Within r2SCAN, a Ga atom (bonded to 5 O; 3.79 Å from the defect) at interstitial H (charge -1; as H on metal; nearest metals Ga at 1.5 Å, Ga at 2.3 Å, Ga at 3.0 Å, Ga at 3.4 Å and Ga at 3.5 Å) in amorphous Ga₂O₃ (remark: not checked against measurements; a learned potential made the glass; usually not the lowest form at this charge; includes a lasting rearrangement of the glass; without the cell's charged background, about 0.2 eV higher per unit of positive charge; with the core hole its sign may differ) is found to have an initial-state Ga 1s binding-energy shift (relative to its element's mean in the defect-free film) of -0.10 eV and an initial-state Ga 1s binding-energy shift (relative to the same atom without the defect) of -0.18 eV.

Within scalar-relativistic PBE0, an isolated pair of neutral Be and Si atoms (lowest electronic state found, relative to the separate atoms) (remark: not checked against measurements) is found to have an interaction energy (0.6 Å apart) of 111.3 eV, an interaction energy (0.7 Å apart) of 68.81 eV, an interaction energy (0.8 Å apart) of 45.15 eV, an interaction energy (0.9 Å apart) of 31.08 eV, an interaction energy (1 Å apart) of 22.02 eV and an interaction energy (1.1 Å apart) of 15.77 eV.

Within CCSD(T)//ωB97X-D3(BJ), Ni(CH₂CHCH₂)₂ + N₂H₄ → Ni(CH₂CHCH₂)(NH₂NH) + CH₃CHCH₂ (gas-phase protonolysis) (remark: the same calculation in ωB97M-V missed its lab check on transition metals' reaction enthalpies; a large T1 diagnostic) is found to have a reaction enthalpy at 298 K of 15.2 kJ/mol.

An In atom (neighbours O at 2.06, 2.20, 2.20, 2.22 and 2.24 Å; nearest metal Zn at 3.39 Å; 5.4 Å from the defect) at an O vacancy (charge +1; the missing O was bonded to 1 In and 3 Zn; nearest metals In at 1.9 Å, Zn at 2.2 Å, Zn at 2.5 Å, Zn at 2.5 Å and In at 3.3 Å) in non-crystalline In-Zn oxide of metal composition In:Zn = 1:3 was studied in r2SCAN (remark: not checked against measurements; a learned potential made the glass; it may ionize in a larger cell; this method's Ga and In couplings were 30 to 70% too small in two measured radicals; the isotropic part lacks core polarization; this form is never the stable one in HSE06), where its isotropic ¹¹⁵In hyperfine coupling equals 130 MHz, its principal ¹¹⁵In hyperfine value (smallest in size) equals 129 MHz, its principal ¹¹⁵In hyperfine value (middle in size) equals 130 MHz and its principal ¹¹⁵In hyperfine value (largest in size) equals 130 MHz.

Within r2SCAN, an O atom (bonded to 3 In at 2.02 to 2.14 Å) in a-In–Ga–Zn–O with cation ratio In:Ga:Zn = 3:1:2 (sample 4, generated by quenching, no defect introduced) (remark: such values missed their lab check; a learned potential made the glass) is found to have a quadrupole coupling C_Q of ¹⁷O of 5.79 MHz and a field-gradient asymmetry η of 0.08.

An Er atom occupying an In lattice site in bixbyite indium(III) oxide (In position of site symmetry C2, charge state 0, defect density 1E20/cm³) was studied in r2SCAN + T-matrix and Boltzmann transport (remark: this method missed its lab check), where its lattice thermal conductivity at 300 K (with only the defect's mass change) equals 13.0 W/(m K) and its lattice thermal conductivity at 300 K (with only the defect's force-constant change) equals 13.3 W/(m K).

Within rev-vdW-DF2//r2SCAN+rVV10, the reaction Mo(PhEt)2 → Mo(PhEt)* + PhEt (with further changes of bonds; Mo(PhEt)2 = bis(ethylbenzene)molybdenum) on H-capped silicon (100)-(2×1) surface, one H on each atom of the dimers (cell footprint 1.18 nm²) (remark: not checked against measurements; a structure isn't fully relaxed; other bonds change too) is found to have a reaction energy (from the separated reactants to the separated products) of -0.45 eV.

A La atom occupying a Hf lattice site in m-hafnia (ground-state configuration in each charge state) was studied in HSE06 (remark: not checked against measurements), where its relaxation volume (charge -1, Fermi level at the valence band top) equals 14.3 Å³, its relaxation volume (charge -1, Fermi level at the conduction band bottom) equals 14.3 Å³, its slope of the formation energy with tensile biaxial strain in the (001) plane (charge -1, Fermi level at the valence band top) equals -286 meV/% and its slope of the formation energy with tensile strain under uniaxial stress along [100] (charge -1, Fermi level at the valence band top) equals -119 meV/%.

Within HSE06-D3(BJ)//r2SCAN+rVV10, the reaction GeH4(g) → GeH3* + H* (dissociative adsorption; GeH3 goes to the P atom and H to the Si atom) at the two atoms of one dimer (bare Si and bare P) on clean Si(001)-2×1 (2.36 nm² cell) (remark: not checked against measurements; its electronic state is in doubt) is found to have an adsorption energy before reaction (negative if bound) of -0.18 eV and a reaction energy (from the separated reactants to the product) of -1.72 eV.

Within rev-vdW-DF2, *SiCl₂N(C(CH₃)(NCH₃))(CH₃) dissociation to *Me-amd + *SiCl₂ on the Si termination of IrSi(011) (unit cell with b < a < c) (Me-amd: N,N'-dimethylacetamidinate) (remark: this method missed its lab check) is found to have an activation barrier from the adsorbed reactant of 0.57 eV.

Within a collision-limit estimate on ωB97M(2)//PBE0-D3(BJ), the gas-phase reaction InMe2(OMe) → InMe(OMe) + Me (remark: not checked against measurements) is found to have a log10 of an upper bound on the high-pressure rate constant in s⁻¹ (200 °C) of -10.7, a log10 of an upper bound on the high-pressure rate constant in s⁻¹ (300 °C) of -5.6 and a log10 of an upper bound on the high-pressure rate constant in s⁻¹ (400 °C) of -2.0.

Within r2SCAN, N at the coincidence interface of Cu(111) with Ru(0001) (one solute atom per 0.72 nm², matched at 13:12 surface cells, rotated by 16.1°, Ru strained by -2.7% and -2.7%) (remark: not checked against measurements; an idealized interface, with no sites tried inside the Ru; the conductor would break within itself first) is found to have a free-surface segregation energy from an interstitial site in bulk Cu (negative if bound) (solute on the Ru fracture surface) of -2.95 eV.

The band of the symmetric C-H stretch of CH3 bonded to C (3 modes per cell) at the reacting site after the step O-H* + Hf(NEtMe)4 → O-Hf(NEtMe)3* + HNEtMe on alpha-cristobalite SiO₂ (101) surface carrying 4.9 × 10¹⁴ single silanols/cm² (cell covering 1.6 square nanometres) was studied in r2SCAN+rVV10 (remark: such values missed their lab check in r2SCAN+rVV10; the product may have lower forms), where its harmonic wavenumber of the band's lowest mode equals 3009 cm-1 and its harmonic wavenumber of the band's highest mode equals 3015 cm-1.

Zn on Ga's site in InGaZnO4 (P2/m) (Ga and Zn ordered in rows, charge +1, spin 1, about Cs symmetry, nucleus: Zn with 5 O at 1.93 to 2.18 Å, part of the defect, 2.07 Å from the atom with the most spin) was studied in r2SCAN on HSE06 geometries (remark: a mean over unlike nuclei or directions; the sign means little, as η is near 1), where its quadrupole coupling eQVzz/h of ⁶⁷Zn equals -10.8 MHz.

Within r2SCAN-D4//ωB97X-D3(BJ), the gas-phase oxidative addition Ru(dmbd)(CO)2 + H2O → RuH(dmbd)(OH)(CO)2 (dmbd: 2,3-dimethylbutadiene) (remark: the same calculation in ωB97M-V missed its lab check on activation energies; part of the path wasn't followed, so the barrier may be higher) is found to have an activation enthalpy at 298 K (from separated reactants, singlet path) of 79.7 kJ/mol.

tetragonal Hf₀.₅Zr₀.₅O₂ (P42/nmc) whose cation sites are 3.12% La and 3.12% Al and whose O sites are 1.56% vacant for charge compensation (relaxed lattice parameters and positions (zero stress), one Hf₁₅Zr₁₅LaAlO₆₃ SQS, no configurational averaging) was studied in r2SCAN+rVV10 (remark: the tetragonal cell is distorted, and is tetragonal only on average), where its effective coordination number of Al equals 4.2, its mean bond length of Al equals 1.841 Å, its effective coordination number of O equals 3.3 and its mean bond length of O equals 2.132 Å.

Within rev-vdW-DF2, Mo(CH3NCH2)(N(CH3)2) adsorbed on Si-terminated tetragonal MoSi2(112) (remark: this method missed its lab check) is found to have a formation energy (against Mo(s), CH4(g), NH3(g) and H2(g)) of 2.00 eV.

Within r2SCAN+rVV10, a top Y atom (originally bonded to 8 F) carrying 1 NMe2 (the surface has 1 F fewer) on YF3(010) (1.66 nm² cell) is found to have a Bader charge of the Y atom of 2.38 e, a total Bader charge of the ligands of -0.66 e, an outward displacement of the Y atom of 0.04 Å, a length of the Y atom's shortest bond to the surface of 2.24 Å and a number of the Y atom's remaining bonds to the surface of 7.

ZrO₂:Be (Pca2₁, 3.12% cation-site substitution, 1.56% of O sites vacant for charge balance) (one Zr₃₁BeO₆₃ quasi-random supercell as a single-domain (111) film, equibiaxial strain of 0%, Voigt axes set with 1 on the long axis and 3 on the polarization vector counted from the fluorite structure) was studied in PBEsol (remark: not checked against measurements; functionals disagree widely), where its piezoelectric constant e33 equals -2.92 C/m².

Within transition-state theory on HSE06-D3(BJ)//r2SCAN+rVV10, the reaction BuCCH → C6H9* + H* (by C-H scission; BuCCH = 1-hexyne) on amorphous Al₂O₃ film surface with an areal OH density of 7.2/nm² (1.11 nm² slab cell, gas phase at 10 Pa) (remark: r2SCAN+rVV10 missed its lab check on sticking probabilities; a lower path may exist; includes a surface proton's move; one patch of a glass that a learned potential made; the slab has a lower form; with estimated vibrations) is found to have a log10 of the rate constant of the reaction from the adsorbed state in s⁻¹ (250 °C) of -1.5.

Within r2SCAN, V_O defect in the interface region of a-SiO₂ on a-InGaZnO₄ (0.7 Å into the amorphous InGaZnO4 from interface 2, total charge +2, reaction: H in the O vacancy + H on a nearby anion → the vacancy + H2) (remark: one path at one site in one model; may include a change elsewhere in the stack; not checked against measurements) is found to have a forward barrier of 1.60 eV, a reverse barrier of 0.57 eV and a reaction energy (final less initial state) of 1.04 eV.

EtOH adsorbed on hydroxylated anatase TiO2(001), with 4.7 terminal OH per nm² (0.78 intact molecules per nm²) was studied in r2SCAN+rVV10 (remark: not checked against measurements; the real surface's reconstruction is left out), where its adsorption energy (negative if bound) equals -0.87 eV.

A surface Ni atom (bonded to 5 Si, and to Ga of the adsorbate; 0.1 Å below the adsorbate-free surface's top heavy atom) beside intact adsorbed GaMe3 on bare NiSi(010), in the setting Pnma, whose b is the shortest axis (coverage 0.89 per nm²) was studied in r2SCAN on r2SCAN+rVV10 geometries (remark: the thin slab distorts; the surface is metastable, as it has a lower form; at best metastable, as a reacted form is lower), where its Bader charge of Ni (ground state) equals -0.39 e and its Bader charge of Ni (with the core hole, counting its charge) equals -0.02 e.

Within PBE0-D3(BJ)//ωB97X-D3(BJ), electron-impact ion-pair formation of Mg⁺ and I⁻ from gas-phase MgI (remark: not checked against measurements) is found to have a thermochemical threshold energy at 0 K of 6.66 eV.